Simulation summary

formula	symmetry	theory	result
CoK3Cl5	I4/mcm	r2SCAN+U+rVV10	density-of-states mass of conduction electrons 21 m₀; electron effective density of states (Nc) at room temperature 2.4e+21 cm^-3; energy distance to the next-lowest conduction band with the same spin orientation 0.05 eV; mh* 8.1 m₀; valence-band density-of-states effective mass 9.9 m₀; Nv at room temperature 7.8e+20 cm^-3
PuScBaO6	P-31c	DFT-r2SCAN	density-of-states mass of conduction electrons 16 m₀; electron effective density of states (Nc) at room temperature 1.6e+21 cm^-3; energy distance to the next-lowest conduction band with the same spin orientation 0.00 eV; opposite-spin CB edge relative to the overall CB minimum 0.16 eV; mh* 3.3 m₀; valence-band density-of-states effective mass 2.1 m₀
C17H18O5	C2	r2SCAN+rVV10	density-of-states mass of conduction electrons 15 m₀; electron effective density of states (Nc) at room temperature 1.5e+21 cm^-3; energy of the next conduction band above the lowest one 0.00 eV; valence-band density-of-states effective mass 18 m₀; Nv at room temperature 1.9e+21 cm^-3; energy separation between the two highest valence bands 0.00 eV
AgZrO(PO4)	C2/c	DFT-r2SCAN	density-of-states mass of conduction electrons 0.57 m₀; electron effective density of states (Nc) at room temperature 1.1e+19 cm^-3; energy of the next conduction band above the lowest one 0.32 eV; mh* 11 m₀; valence-band density-of-states effective mass 13 m₀; Nv at room temperature 1.1e+21 cm^-3
TlNpCl5	C2/c	r2SCAN+rVV10	density-of-states mass of conduction electrons 13 m₀; electron effective density of states (Nc) at room temperature 1.2e+21 cm^-3; energy distance to the next-lowest conduction band with the same spin orientation 0.06 eV; mh* 6.2 m₀; valence-band density-of-states effective mass 5.1 m₀; Nv at room temperature 2.9e+20 cm^-3
C16H32CoN6O14	P-1	r2SCAN+rVV10	density-of-states mass of conduction electrons 12 m₀; electron effective density of states (Nc) at room temperature 1.1e+21 cm^-3; energy distance to the next-lowest conduction band with the same spin orientation 0.47 eV; opposite-spin CB edge relative to the overall CB minimum 0.49 eV; valence-band density-of-states effective mass 13 m₀; Nv at room temperature 1.1e+21 cm^-3
WSrBa2N4	Pmn2_1	DFT-r2SCAN	density-of-states mass of conduction electrons 1.2 m₀; electron effective density of states (Nc) at room temperature 3.2e+19 cm^-3; energy of the next conduction band above the lowest one 0.23 eV; mh* 1.3 m₀; valence-band density-of-states effective mass 1.3 m₀; Nv at room temperature 3.9e+19 cm^-3
PaOSeCl	R3m	r2SCAN+rVV10	density-of-states mass of conduction electrons 25 m₀; electron effective density of states (Nc) at room temperature 3.1e+21 cm^-3; energy of the next conduction band above the lowest one 0.12 eV; mh* 2.1 m₀; valence-band density-of-states effective mass 3.7 m₀; Nv at room temperature 1.8e+20 cm^-3
La2OSeF2	R-3m	DFT-r2SCAN	density-of-states mass of conduction electrons 3.4 m₀; electron effective density of states (Nc) at room temperature 1.5e+20 cm^-3; energy of the next conduction band above the lowest one 0.38 eV; mh* 1.7 m₀; valence-band density-of-states effective mass 3.4 m₀; Nv at room temperature 1.6e+20 cm^-3
LiNdOSe	P4/nmm	DFT-r2SCAN	density-of-states mass of conduction electrons 0.56 m₀; electron effective density of states (Nc) at room temperature 1.1e+19 cm^-3; energy of the next conduction band above the lowest one 0.82 eV; mh* 0.83 m₀; valence-band density-of-states effective mass 3.2 m₀; Nv at room temperature 1.4e+20 cm^-3
Cr4NiZnO8	Cm	r2SCAN+U	density-of-states mass of conduction electrons 13 m₀; electron effective density of states (Nc) at room temperature 1.1e+21 cm^-3; energy distance to the next-lowest conduction band with the same spin orientation 0.02 eV; mh* 8.7 m₀; valence-band density-of-states effective mass 6.4 m₀; Nv at room temperature 4e+20 cm^-3
ordered ZnGe0.5Si0.5N2	I-42m	DFT-r2SCAN	density-of-states mass of conduction electrons 0.27 m₀; electron effective density of states (Nc) at room temperature 3.5e+18 cm^-3; energy of the next conduction band above the lowest one 1.64 eV; mh* 1.5 m₀; valence-band density-of-states effective mass 3.9 m₀; Nv at room temperature 1.9e+20 cm^-3
FeBaNaH6	F-43m	DFT-r2SCAN	density-of-states mass of conduction electrons 1.3 m₀; electron effective density of states (Nc) at room temperature 3.8e+19 cm^-3; energy distance to the next-lowest conduction band with the same spin orientation 1.52 eV; opposite-spin CB edge relative to the overall CB minimum 0.67 eV; mh* 36 m₀; valence-band density-of-states effective mass 23 m₀
Cs3K2VF9	C2/m	r2SCAN+U	density-of-states mass of conduction electrons 21 m₀; electron effective density of states (Nc) at room temperature 2.5e+21 cm^-3; energy distance to the next-lowest conduction band with the same spin orientation 0.00 eV; opposite-spin CB edge relative to the overall CB minimum 0.72 eV; valence-band density-of-states effective mass 16 m₀; Nv at room temperature 1.6e+21 cm^-3
NbKSiO5	C2/c	DFT-r2SCAN	density-of-states mass of conduction electrons 3.6 m₀; electron effective density of states (Nc) at room temperature 1.7e+20 cm^-3; energy of the next conduction band above the lowest one 0.20 eV; mh* 3.9 m₀; valence-band density-of-states effective mass 5.7 m₀; Nv at room temperature 3.4e+20 cm^-3
RhSbS3	Pnma	DFT-r2SCAN	density-of-states mass of conduction electrons 1.4 m₀; electron effective density of states (Nc) at room temperature 4.2e+19 cm^-3; energy of the next conduction band above the lowest one 0.00 eV; mh* 0.66 m₀; valence-band density-of-states effective mass 0.78 m₀; Nv at room temperature 1.7e+19 cm^-3